Computed values

When Sr3RuO6 (R-3) (absolute temperature 600 K) is calculated with DFT-r2SCAN, the median free path ℓ of the phonons that carry heat is 25 nm, the median speed of heat-carrying phonons is 2.7 km/s and the median phonon scattering time for heat-carrying modes is 8.9 ps.
When YCrTeO6 (P-31c) (absolute temperature 300 K) is calculated with r²SCAN+U, the median free path ℓ of the phonons that carry heat is 52 nm, the median speed of heat-carrying phonons is 3.3 km/s and the median phonon scattering time for heat-carrying modes is 15 ps.
When Ba2SrS3 (P-3m1) (at 300 K) is calculated with r²SCAN+rVV10, the median free path ℓ of the phonons that carry heat is 57 nm, the median speed of heat-carrying phonons is 2.2 km/s and the median phonon scattering time for heat-carrying modes is 24 ps.
When PaOBr3 (C2/m) (absolute temperature 300 K) is calculated with r²SCAN+rVV10, the median free path ℓ of the phonons that carry heat is 3.7 nm, the median speed of heat-carrying phonons is 1.9 km/s and the median phonon scattering time for heat-carrying modes is 2.0 ps.
When wurtzite-stannite Cu2ZnGeS4 (Pmn21) (at 600 K) is calculated with DFT-r2SCAN, the median free path ℓ of the phonons that carry heat is 75 nm, the median speed of heat-carrying phonons is 2.6 km/s and the median phonon scattering time for heat-carrying modes is 25 ps.
When Sr3SmRhO6 (R-3c) (absolute temperature 600 K) is calculated with DFT-r2SCAN, the median free path ℓ of the phonons that carry heat is 12 nm, the median speed of heat-carrying phonons is 2.9 km/s and the median phonon scattering time for heat-carrying modes is 3.5 ps.
When CuPt-ordered Ga0.5Al0.5As (absolute temperature 600 K) is calculated with DFT-r2SCAN, the median free path ℓ of the phonons that carry heat is 84 nm, the median speed of heat-carrying phonons is 2.7 km/s and the median phonon scattering time for heat-carrying modes is 29 ps.
We ran r²SCAN+U on VO2 (P-1) (at 300 K) and found that its median free path ℓ of the phonons that carry heat is 18 nm, its median speed of heat-carrying phonons is 3.7 km/s and its median phonon scattering time for heat-carrying modes is 4.1 ps.
When BaGa2Te4 (P4/nbm) (absolute temperature 600 K) is calculated with r²SCAN+rVV10, the median free path ℓ of the phonons that carry heat is 19 nm, the median speed of heat-carrying phonons is 1.5 km/s and the median phonon scattering time for heat-carrying modes is 11 ps.
We ran DFT-r2SCAN on Sr2TbRuO6 (P21/c) (absolute temperature 600 K) and found that its median free path ℓ of the phonons that carry heat is 11 nm, its median speed of heat-carrying phonons is 2.8 km/s and its median phonon scattering time for heat-carrying modes is 3.7 ps.
When BaMnSi2S6 (C2/c) (at 300 K) is calculated with DFT-r2SCAN, the median free path ℓ of the phonons that carry heat is 18 nm, the median speed of heat-carrying phonons is 2.3 km/s and the median phonon scattering time for heat-carrying modes is 7.3 ps.
When Sr2TiIrO6 (C2/m) (at 600 K) is calculated with DFT-r2SCAN, the median free path ℓ of the phonons that carry heat is 2.2 nm, the median speed of heat-carrying phonons is 3.1 km/s and the median phonon scattering time for heat-carrying modes is 0.92 ps.
We ran DFT-r2SCAN on tetragonal Nb5Ge3 (absolute temperature 300 K) and found that its median free path ℓ of the phonons that carry heat is 29 nm, its median speed of heat-carrying phonons is 2.9 km/s and its median phonon scattering time for heat-carrying modes is 12 ps.
We ran DFT-r2SCAN on ST12 Ge (absolute temperature 300 K) and found that its median free path ℓ of the phonons that carry heat is 380 nm, its median speed of heat-carrying phonons is 2.7 km/s and its median phonon scattering time for heat-carrying modes is 110 ps.
We ran DFT-r2SCAN on CaF2-type NiSi2 (absolute temperature 300 K) and found that its median free path ℓ of the phonons that carry heat is 30 nm, its median speed of heat-carrying phonons is 3.9 km/s and its median phonon scattering time for heat-carrying modes is 7.1 ps.
When Fe3VSe4 (P-4) (absolute temperature 600 K) is calculated with DFT-r2SCAN, the median free path ℓ of the phonons that carry heat is 45 nm, the median speed of heat-carrying phonons is 1.7 km/s and the median phonon scattering time for heat-carrying modes is 20 ps.
We ran DFT-r2SCAN on InGeF7 (P21) (absolute temperature 300 K) and found that its median free path ℓ of the phonons that carry heat is 8.1 nm, its median speed of heat-carrying phonons is 2.6 km/s and its median phonon scattering time for heat-carrying modes is 2.9 ps.
We ran r²SCAN+U on MgMo2O5 (Cmcm) (absolute temperature 300 K) and found that its median free path ℓ of the phonons that carry heat is 36 nm, its median speed of heat-carrying phonons is 3.4 km/s and its median phonon scattering time for heat-carrying modes is 8.3 ps.
We ran DFT-r2SCAN on Ti2Fe3Sb2 (R3m) (absolute temperature 600 K) and found that its median free path ℓ of the phonons that carry heat is 18 nm, its median speed of heat-carrying phonons is 2.9 km/s and its median phonon scattering time for heat-carrying modes is 5.9 ps.
When CsLuS2 (P63/mmc) (absolute temperature 300 K) is calculated with r²SCAN+rVV10, the median free path ℓ of the phonons that carry heat is 27 nm, the median speed of heat-carrying phonons is 2.0 km/s and the median phonon scattering time for heat-carrying modes is 15 ps.
We ran DFT-r2SCAN on PtSnS (Pca21) (at 300 K) and found that its median free path ℓ of the phonons that carry heat is 110 nm, its median speed of heat-carrying phonons is 2.3 km/s and its median phonon scattering time for heat-carrying modes is 42 ps.
When Lu4Hf3O12 (P-1) (absolute temperature 600 K) is calculated with DFT-r2SCAN, the median free path ℓ of the phonons that carry heat is 28 nm, the median speed of heat-carrying phonons is 2.7 km/s and the median phonon scattering time for heat-carrying modes is 8.1 ps.
We ran r²SCAN+rVV10 on AlCrS3 (Cmc21) (absolute temperature 300 K) and found that its median free path ℓ of the phonons that carry heat is 130 nm, its median speed of heat-carrying phonons is 3.4 km/s and its median phonon scattering time for heat-carrying modes is 32 ps.
When ordered Ba0.5Sr0.5MgSi (P4mm) (absolute temperature 300 K) is calculated with DFT-r2SCAN, the median free path ℓ of the phonons that carry heat is 50 nm, the median speed of heat-carrying phonons is 2.6 km/s and the median phonon scattering time for heat-carrying modes is 18 ps.
When CaPt(BO3)2 (R-3) (at 300 K) is calculated with DFT-r2SCAN, the median free path ℓ of the phonons that carry heat is 63 nm, the median speed of heat-carrying phonons is 3.3 km/s and the median phonon scattering time for heat-carrying modes is 16 ps.
We ran DFT-r2SCAN on Ti4CN3 (Pm-3m) (absolute temperature 300 K) and found that its median free path ℓ of the phonons that carry heat is 190 nm, its median speed of heat-carrying phonons is 5.4 km/s and its median phonon scattering time for heat-carrying modes is 22 ps.
We ran DFT-r2SCAN on FeAs2 (Pnnm) (absolute temperature 600 K) and found that its median free path ℓ of the phonons that carry heat is 22 nm, its median speed of heat-carrying phonons is 2.9 km/s and its median phonon scattering time for heat-carrying modes is 7.9 ps.
We ran DFT-r2SCAN on Sr2PdF6 (Cmce) (absolute temperature 300 K) and found that its median free path ℓ of the phonons that carry heat is 37 nm, its median speed of heat-carrying phonons is 2.3 km/s and its median phonon scattering time for heat-carrying modes is 13 ps.
We ran DFT-r2SCAN on Sr2InGaS5 (Cmc21) (absolute temperature 300 K) and found that its median free path ℓ of the phonons that carry heat is 13 nm, its median speed of heat-carrying phonons is 2.2 km/s and its median phonon scattering time for heat-carrying modes is 5.6 ps.
When Cs2NaCrF6 (R-3m) (absolute temperature 300 K) is calculated with r²SCAN+U, the median free path ℓ of the phonons that carry heat is 21 nm, the median speed of heat-carrying phonons is 2.0 km/s and the median phonon scattering time for heat-carrying modes is 9.5 ps.
We ran DFT-r2SCAN on Cu2ZnSnS4 (I-4) (at 300 K) and found that its median free path ℓ of the phonons that carry heat is 200 nm, its median speed of heat-carrying phonons is 2.6 km/s and its median phonon scattering time for heat-carrying modes is 80 ps.
When Mg2ZnBN3 (P63/mmc) (absolute temperature 600 K) is calculated with DFT-r2SCAN, the median free path ℓ of the phonons that carry heat is 16 nm, the median speed of heat-carrying phonons is 3.5 km/s and the median phonon scattering time for heat-carrying modes is 4.8 ps.